First-principles data

Nb3Cl8 (space group P-3m1)
functional: r²SCAN+rVV10
mean vibrational wavenumber of the Nb sublattice: 216 cm^-1
mean vibrational wavenumber of the Cl sublattice: 220 cm^-1

Sr3CaMn2O8 (space group P4mm)
functional: r²SCAN+U
mean vibrational wavenumber of the Sr sublattice: 157 cm^-1
mean vibrational wavenumber of the Ca sublattice: 187 cm^-1
mean vibrational wavenumber of the Mn sublattice: 331 cm^-1
mean vibrational wavenumber of the O sublattice: 392 cm^-1

AgRuO3 (space group R-3)
functional: r²SCAN
mean vibrational wavenumber of the Ag sublattice: 88 cm^-1
mean vibrational wavenumber of the Ru sublattice: 242 cm^-1
mean vibrational wavenumber of the O sublattice: 415 cm^-1

Y2Si3O3N4 (space group P-421m)
functional: r²SCAN
mean vibrational wavenumber of the Y sublattice: 167 cm^-1
mean vibrational wavenumber of the Si sublattice: 561 cm^-1
mean vibrational wavenumber of the O sublattice: 487 cm^-1
mean vibrational wavenumber of the N sublattice: 614 cm^-1

Al2Se2S (space group C2/m)
functional: r²SCAN+rVV10
mean vibrational wavenumber of the Al sublattice: 291 cm^-1
mean vibrational wavenumber of the Se sublattice: 152 cm^-1
mean vibrational wavenumber of the S sublattice: 235 cm^-1

Ca2Ru2O7 (space group Ima2)
functional: r²SCAN
mean vibrational wavenumber of the Ca sublattice: 185 cm^-1
mean vibrational wavenumber of the Ru sublattice: 255 cm^-1
mean vibrational wavenumber of the O sublattice: 419 cm^-1

BaSn4(PO4)6 (space group R-3)
functional: r²SCAN
mean vibrational wavenumber of the Ba sublattice: 96 cm^-1
mean vibrational wavenumber of the Sn sublattice: 214 cm^-1
mean vibrational wavenumber of the P sublattice: 656 cm^-1
mean vibrational wavenumber of the O sublattice: 516 cm^-1

CuAuIn2Te4 (space group I-42m)
functional: r²SCAN+rVV10
average phonon frequency: 108 cm^-1
T_D derived from the average phonon frequency: 207 K
maximum phonon gap width Δω_max: 8 cm^-1
zero-point vibrational energy (ZPVE): 20.1 meV atom⁻¹
specific heat at constant volume at 298 K: 0.194 kJ/(kg K)

defect chalcopyrite CdAl2Te4
functional: r²SCAN+rVV10
mean vibrational wavenumber of the Cd sublattice: 95 cm^-1
mean vibrational wavenumber of the Al sublattice: 280 cm^-1
mean vibrational wavenumber of the Te sublattice: 103 cm^-1

Li2ZnW2O8 (space group P-1)
functional: r²SCAN
mean vibrational wavenumber of the Li sublattice: 353 cm^-1
mean vibrational wavenumber of the Zn sublattice: 159 cm^-1
mean vibrational wavenumber of the W sublattice: 197 cm^-1
mean vibrational wavenumber of the O sublattice: 474 cm^-1

Rb3AuSi4 (space group Pmmn)
functional: r²SCAN
mean vibrational wavenumber of the Rb sublattice: 65 cm^-1
mean vibrational wavenumber of the Au sublattice: 76 cm^-1
mean vibrational wavenumber of the Si sublattice: 253 cm^-1

Hf3GaC (space group Cmcm)
functional: r²SCAN
mean vibrational wavenumber of the Hf sublattice: 130 cm^-1
mean vibrational wavenumber of the Ga sublattice: 167 cm^-1
mean vibrational wavenumber of the C sublattice: 552 cm^-1

MgMnP2O7 (space group C2)
functional: r²SCAN+U
mean vibrational wavenumber of the Mg sublattice: 313 cm^-1
mean vibrational wavenumber of the Mn sublattice: 176 cm^-1
mean vibrational wavenumber of the P sublattice: 647 cm^-1
mean vibrational wavenumber of the O sublattice: 524 cm^-1

Y6CrSi2S14 (space group P1)
functional: r²SCAN
mean vibrational wavenumber of the Y sublattice: 136 cm^-1
mean vibrational wavenumber of the Cr sublattice: 177 cm^-1
mean vibrational wavenumber of the Si sublattice: 398 cm^-1
mean vibrational wavenumber of the S sublattice: 248 cm^-1

EuCuSb (space group P63/mmc)
functional: r²SCAN
mean vibrational wavenumber of the Eu sublattice: 82 cm^-1
mean vibrational wavenumber of the Cu sublattice: 128 cm^-1
mean vibrational wavenumber of the Sb sublattice: 119 cm^-1

Ni2V2O7 (space group C2/m)
functional: r²SCAN+U
mean vibrational wavenumber of the Ni sublattice: 190 cm^-1
mean vibrational wavenumber of the V sublattice: 397 cm^-1
mean vibrational wavenumber of the O sublattice: 429 cm^-1